First-principles data

Q: What does PET-OMat-S (machine-learned potential) give for rhombohedral Co5NiRu in R3m, rhombohedral?
A: The single-crystal elastic constant C44 is 89.43 GPa, the ν_H is 0.265, the v_L (polycrystal) is 5.853 km s⁻¹, the transverse sound velocity v_t of the polycrystalline aggregate is 3.308 km s⁻¹ and the Debye characteristic temperature from elastic data is 486.3 K.

Q: What does DFT-PBEsol give for a neutral antimony-on-platinum antisite defect (site 2 of 5) in triclinic Pt5SbSr in P-1, triclinic (42-atom simulation cell, with respect to the elemental phases)?
A: The formation energy is 0.65 eV.

Q: What does DFT-r2SCAN give for Mn substituting for Cu in delafossite YCuO2 in R-3m (1 in 7)?
A: The calculated max. energy gap near E_F is 1.091 eV and the calculated ε(lowest unoccupied) − ε(highest occupied) is 1.091 eV.
Experimentally, undoped YCuO2 (phase not stated) has an optical gap of 3.5 eV.

Task: estimate the r2SCAN+rVV10 result for a two-dimensional structure of orthorhombic Br2OV in Immm, orthorhombic (thickness 1 layer).
Answer: ionization potential (IP) 6.74 eV

Task: estimate the r2SCAN+rVV10 result for the (010) surface of Lu2Si2O7 in P21/c (15.9 Å film).
Answer: ionization potential (IP) 7.05 eV

Task: estimate the DFT-PBEsol result for a neutral Se vacancy (next to 4 Zn) in Hg3Zn3Se2Te4 in Pmm2 (24-atom cell, from the pure elements).
Answer: formation energy 3.16 eV

Q: What does DFT-HSE06 give for an arsenic substitutional on germanium (3-fold site) in monoclinic Co2Ge4La3 in C2/m, monoclinic (1 of 12 replaced)?
A: The electronic density of states near the Fermi level (within about 0.4 eV) is 0.368 states/eV per atom.

Task: estimate the WC result for an iron substitutional on manganese in G-phase Al12Mn (1 of 4 replaced) (remark: doubtful: it includes the strain energy of another functional's geometry).
Answer: substitution energy E_sub 0.10 eV